With revTPSS, we obtain for LaIrGe (space group I41md) a calculated E_gap of 0.00 eV. When it is measured, the band gap is 0 eV (tI12 (LaPtSi), a metal, no gap).
With r2SCAN, we obtain for tetragonal BeZnPb2As4 (space group I-42m, tetragonal) (remark: without LO-TO splitting) a highest-frequency Γ mode without LO–TO splitting of 467 cm⁻¹.
With PBEsol, we obtain for tetragonal BaIrGe (space group P4/nmm, tetragonal) (+3% biaxial strain in the (001) plane) (remark: doubtful) an E_strain of 13.98 meV atom⁻¹.
With PBEsol, we obtain for NbCoNiSi2 (space group F222) a calculated density of 7.053 g/cm^3, a mean nearest-neighbour distance of 2.330 Å, a mean bond length at the Ni site for 4-fold coordination of 2.221 Å and a mean bond length at the Co site for 4-fold coordination of 2.221 Å.